DFT results

Q: What does DFT-r2SCAN give for a (01-11)-oriented CaMn2Bi2 surface (No. 164)?
A: The surface energy per unit area is 0.7 J m⁻².

Task: estimate the DFT-r2SCAN result for a (10-17)-oriented CsLaS2 surface (No. 166).
Answer: surface energy per unit area 0.4 J m⁻²

Task: estimate the DFT-r2SCAN result for a (001)-oriented Sr3AgZn surface (No. 11).
Answer: surface energy per unit area 0.5 J m⁻²

Task: estimate the DFT-r2SCAN result for a (10-13)-oriented HfZr7 surface (No. 187).
Answer: surface energy per unit area 1.9 J m⁻²